1. baddeleyite (ZrO₂), Ti_{Zr}–Fᵢ complex, charge -2, spin 1/2, about C1 symmetry, nucleus: O with 3 Zr at 2.13 to 2.20 Å and 1 Ti at 2.30 Å, 2.3 Å from the atom with the most spin: r2SCAN on HSE06 geometries quadrupole coupling eQVzz/h of ¹⁷O 0.55 MHz, net spin on the atom (in its Voronoi cell) 0.012 electrons
2. In-Zn-O in the amorphous phase (In:Zn at. ratio 1:5), O atom (bonded to 4 Zn; 3.88 Å from the defect) at interstitial H (charge -1; as a hydroxyl; nearest metals Zn at 2.4 Å, Zn at 2.4 Å, In at 2.6 Å, Zn at 2.7 Å and In at 2.9 Å): r2SCAN (remark: such values missed their lab check; a learned potential made the glass; it may ionize in a larger cell; metals trap two of the electrons, and in HSE06 such forms are almost never as stable as charge +1) quadrupole coupling C_Q of ¹⁷O 2.03 MHz, field-gradient asymmetry η 0.48